First-principles data

formula  space group  case  theory  remark  result
beta-Ga2O3  -  Gd at the Ga position, octahedral Ga site, neutral, 1e20 defects/cm³  HSE06 (partly with r2SCAN force constants) + T-matrix and Boltzmann transport  the same calculation in r2SCAN missed its lab check  mean phonon-defect scattering rate from the mass change alone (1.5 THz) 0.92 ns⁻¹; mean phonon-defect scattering rate from the mass change alone (2 THz) 4.7 ns⁻¹; mean phonon-defect scattering rate from the mass change alone (3 THz) 57 ns⁻¹; mean phonon-defect scattering rate from the mass change alone (4 THz) 50 ns⁻¹; mean phonon-defect scattering rate from the mass change alone (6 THz) 23 ns⁻¹
amorphous In-Ga mixed oxide with a molar In-to-Ga ratio of 2:1  -  O atom (bonded to 3 In and 1 Ga; 2.84 Å from the defect) at an O vacancy holding one H (charge -1; as H on metal; the missing O was bonded to 2 In and 1 Ga; nearest metals Ga at 1.9 Å, In at 2.1 Å, In at 2.3 Å, In at 3.2 Å and Ga at 3.3 Å)  r²SCAN  not checked against measurements; a learned potential made the glass; metals trap two of the electrons, and in HSE06 such forms are almost never as stable as charge +1; without the cell's charged background, about 0.2 eV higher per unit of positive charge; with the core hole its sign may differ  initial-state O 1s binding-energy shift (relative to its element's mean in the defect-free film) -0.04 eV; initial-state O 1s binding-energy shift (relative to the same atom without the defect) -0.16 eV
ZnTe (F-43m) with In on 6.25% of the Zn sites (1.1×10²¹ cm⁻³)  -  periodic array of neutral dopants, at the undoped r2SCAN+rVV10 lattice, no spin-orbit coupling  TASK on r2SCAN geometries  not checked against measurements  calculated mean energy of the minority-spin In s level in the gap (above the valence band edge) 2.58 eV; calculated bottom of the minority-spin In s level in the gap (above the valence band edge) 2.33 eV; calculated top of the minority-spin In s level in the gap (above the valence band edge) 2.67 eV; filling of the minority-spin In s level in the gap 0.0 %; share on In of the minority-spin In s level in the gap 36 %
sublimation Ti2(C7H17N2O)2(OiPr)6(s) → Ti2(C7H17N2O)2(OiPr)6(g) (C7H17N2O has SMILES CN(C)CC([O-])CN(C)C)  -  molecular crystal, space group C2/c, 4 formula units per primitive cell, hypothetical packing copied from the Zr analogue, an ordered model of a disordered crystal  rev-vdW-DF2  this method missed its lab check on differences between like compounds; the molecule's bonding changes as it leaves the crystal; this functional's sublimation energies depend on the pseudopotentials  static sublimation energy (no vibrations) 159.5 kJ/mol; sublimation enthalpy at 298 K (estimated as the static energy minus 2RT) 154.6 kJ/mol; energy to separate the crystal into unrelaxed molecules 192.8 kJ/mol; energy change of a free molecule on relaxing from its shape in the crystal -33.3 kJ/mol
fluorinated monoclinic HfO2(001) surface with 7.6 bridging F atoms per nm²  -  C atom (in C5HF6O2; bonded to 3 F and C; C-F 1.33 to 1.34 Å, C-C 1.54 Å) of reacted hexafluoroacetylacetone (enol) (split into C5HF6O2 (on Hf) and H (on O)), coverage 0.95 per nm²  r2SCAN ΔSCF on r2SCAN+rVV10 geometries  not checked against measurements; one of several forms of this termination; the surface is metastable, as it has a lower form; other products may be lower  core-level C 1s binding-energy shift (relative to C bonded to 3 F and C in gaseous Hhfac, 1.32, 1.34, 1.35 and 1.54 Å from its heavy neighbours) -0.73 eV; initial-state part of the C 1s shift (relative to C bonded to 3 F and C in gaseous Hhfac, 1.32, 1.34, 1.35 and 1.54 Å from its heavy neighbours) 0.26 eV; final-state (screening) part of the C 1s shift (relative to C bonded to 3 F and C in gaseous Hhfac, 1.32, 1.34, 1.35 and 1.54 Å from its heavy neighbours) -0.99 eV
gas-phase abstraction Ti(N(CH3)2)2Cl2 + O → Ti(CH3NCH2)(N(CH3)2)Cl2 + OH  -  -  PBE0-D3(BJ)//ωB97X-D3(BJ)  the same calculation in ωB97M-V missed its lab check on transition metals' reaction enthalpies  reaction enthalpy at 298 K -98.5 kJ/mol
OH-terminated α-cristobalite SiO2(101) with 4.9 single Si-OH groups per nm²  -  band of the Si-O stretch of OH bonded to Si (mixed with the motion of the slab's own bonds; the higher in wavenumber of 2 such; 2 modes per cell) at the reacting site after the step O-Hf(C5H5)(OH)2* + H2O → O-Hf(OH)3* + CpH (earlier: HfCp(NMe2)3 binds at O-H and loses NMe2 as HNMe2, then H2O replaces the grafted group's NMe2 with OH, releasing HNMe2 (twice)), 1.6 nm² cell  r2SCAN+rVV10  the product may have lower forms  mean length of the stretching bonds 1.619 Å; Cartesian force constant between the bond's two atoms (along the bond) 27.6 eV/Å²; share of the named motion in the band 71 %
the reaction SiFCH3* → SiCH3* + F* on Si-terminated HfSi(210) (axes b < c < a)  -  -  harmonic transition-state theory on optB88-vdW//rev-vdW-DF2  the same calculation in rev-vdW-DF2 missed its lab check on barriers  log10 of the forward rate constant in s⁻¹ (200 °C) 11.4; log10 of the forward rate constant in s⁻¹ (300 °C) 11.6; log10 of the forward rate constant in s⁻¹ (400 °C) 11.8; log10 of the backward rate constant in s⁻¹ (300 °C, per site at unit coverages) 11.6
the aqueous half-reaction [SbOF4(OH)]²⁻ + 2 H⁺ + 2 e⁻ ⇌ [SbF4(OH)]²⁻ + H2O  -  -  r2SCAN-D4/SMD//B3LYP-D4 with no outer waters  the same calculation in ωB97M-V/SMD missed its lab check; the method's mean absolute error on like measurements is 0.26 V  standard reduction potential vs SHE 0.46 V
2H-WSe2  P63/mmc  Ti on W's site, net spin 1 μB at charge -1 and 0 μB at charge -2  r²SCAN  an unsure charge correction; such values missed their lab check  relaxation energy (charge -1, from the geometry of charge -2) 0.02 eV; Huang Rhys factor (charge -1, from the geometry of charge -2) 0.92; effective phonon energy (charge -1, along the -1/-2 configuration coordinate) 16 meV; relaxation energy (charge -2, from the geometry of charge -1) 0.02 eV; Huang Rhys factor (charge -2, from the geometry of charge -1) 0.94; effective phonon energy (charge -2, along the -1/-2 configuration coordinate) 16 meV
Al1 N1  -  Zr at the Al position adjacent to O at the N position, in its lowest form at each charge  HSE06  the spin is unsure; not checked against measurements  change in formation energy at a hydrostatic volume change of -1.5% (charge 0) 178 meV; change in formation energy at a hydrostatic volume change of +1.5% (charge 0) -174 meV; change in formation energy at -2% biaxial strain in the (001) plane (charge 0) 525 meV; change in formation energy at +2% biaxial strain in the (001) plane (charge 0) -510 meV; change in formation energy at -1% strain under uniaxial stress along [100] in the most favourable orientation (charge 0) 50 meV; change in formation energy at +1% strain under uniaxial stress along [100] in the most favourable orientation (charge 0) -112 meV
oxygen vacancy (V_O) in a-SnO2  -  mean over sites, Fermi level at the conduction band minimum, against ½O2  r²SCAN  a learned potential made the glass; not checked against measurements; some of its traps are shallow in r2SCAN, and may ionise in a larger cell; at some sites another trap is over 1 eV lower  formation energy (charge 0) 3.29 eV
Mg1 O1  -  Ti at the Mg position adjacent to N at the O position, in its lowest form at each charge  HSE06  not checked against measurements  relaxation volume (charge -1, Fermi level at the valence band top) 8.1 Å³; relaxation volume (charge -1, Fermi level at the conduction band bottom) -2.2 Å³
wurtzite GaN with Mg on 16.7% of the cation sites and Si on 16.7% of the cation sites  -  (0001) film at 0% biaxial strain, one quasi-random Ga32Mg8Si8N48 cell, uniform polarization reversal through the layered hexagonal structure  r2SCAN+rVV10  -  mean travel of the anions relative to the cations 1.250 Å; effective charge of an anion over its travel -2.99 e
WBr5·(CH3)3CNH2 adduct preceding gas-phase protolysis to W((CH3)3CNH)Br4 and HBr  -  doublet  ωB97X-D3(BJ)  -  H-Br distance (bond that the reaction forms) 2.75 Å; H-Br Mayer bond order (bond that the reaction forms) 0.00
interface model of orthorhombic Hf0.5Zr0.5O2(100) on a-Al2O3  -  Zr atom (bonded to 6 O at 2.06 to 2.22 Å; 2.2 Å from the defect's centre; 1.4 Å into the orthorhombic Hf0.5Zr0.5O2 from the interface) at an O vacancy (charge 0; at the interface) in a stack  r2SCAN ΔSCF on HSE06 geometries  atoms' shifts narrowly missed their lab check; one small model of the interface; the alloy is an ordered stand-in  core-level Zr 3d binding-energy shift (relative to the mean line inside the orthorhombic Hf0.5Zr0.5O2 without the defect) -0.97 eV